Simulation summary

C10H9BrO3 in P2_1, monoclinic / HSE06 / computed band gap 4.43 eV
V3Mo2Ru in P4/mmm / r2SCAN / interband ε2 (0.5 eV) 56 / interband ε2 (0.75 eV) 53 / interband ε2 (1 eV) 52 / interband ε2 (1.25 eV) 41 / interband ε2 (1.5 eV) 35 / interband ε2 (2 eV) 36
Mg2Ru12P7 in P-6 / r2SCAN / permittivity at 633 nm (ε1) 9.8 / permittivity at 633 nm (ε2) 24
Mg4Al3 in P6/mmm / r2SCAN / reflectance (450 nm) 83 % / reflectance (550 nm) 88 % / reflectance (633 nm) 88 % / reflectance (650 nm) 88 %